Calculated properties

Q: What does revPBE give for A15 vanadium-gallium?
A: The lattice parameter a is 4.814 Å.
In the lab, it shows a = 4.819 Å (A15).

Task: estimate the OFR2 result for chalcopyrite zinc tin arsenide in I$\bar{4}$2d, tetragonal.
Answer: elastic modulus C$_{33}$ 91.9 GPa, elastic modulus C$_{44}$ 45.8 GPa and elastic modulus C$_{66}$ 45.7 GPa